{"formula": "θ-Al2Cu", "sg": "I4/mcm, No. 140", "case": "Ta at the Cu position (TaCu), 12.5% Ta", "xc": "DFT (r2SCAN)", "lattice parameter a [Å]": 6.066, "cell parameter along the c axis [Å]": 4.891, "mean dopant-site bond length (CN = 10) [Å]": 2.657, "lattice volume change on a per-atom basis [%]": 4.184}
{"formula": "Sc4HfAl2", "sg": "R-3m", "case": "(10-11) surface, 8.2 Å film", "xc": "MS0", "remark": "doubtful: it includes the strain energy of another functional's geometry", "surface formation energy [J m⁻²]": 1.49}
{"formula": "BaCoNiP2", "sg": "I-4m2", "case": "(100) surface, 5.7 Å film", "xc": "hybrid DFT (HSE06)", "remark": "doubtful: it includes the strain energy of another functional's geometry", "surface formation energy [J m⁻²]": 0.84}
{"formula": "Be17Hf2", "sg": "R-3m", "case": "neutral Hf vacancy, 38-atom cell", "xc": "HSE12s+SOC", "density of states N(E) averaged over approximately E_F ± 0.4 eV [states/eV per atom]": 0.150}
{"formula": "monoclinic ScZr4In", "sg": "C2/m, No. 12", "case": "Nb at the Sc position (NbSc), 1 in 6", "xc": "hybrid DFT (HSE06)", "density of states N(E) averaged over approximately E_F ± 0.4 eV [states/eV per atom]": 0.755}
{"formula": "BeZn2Se2Te", "sg": "P3m1", "case": "neutral Zn vacancy (next to 4 Se), 24-atom cell", "xc": "DFT (r2SCAN)", "calculated largest eigenvalue gap in the neighborhood of the Fermi level [eV]": 2.133, "calculated energy separation between the highest filled and lowest empty states [eV]": 0.000}
{"formula": "D03 Fe3Ga", "sg": "Fm-3m, No. 225", "case": "Ni at the Fe position (NiFe) (next to 8 Fe), 1 in 24", "xc": "r2SCAN+rVV10", "ΔE_sub [eV]": 0.34}
{"formula": "tetragonal Rh2In2Sn", "sg": "P4/mbm, No. 127", "xc": "DFT-PBEsol", "remark": "without LO-TO splitting", "highest phonon wavenumber at q = 0 (without LO–TO splitting) [cm-1]": 204}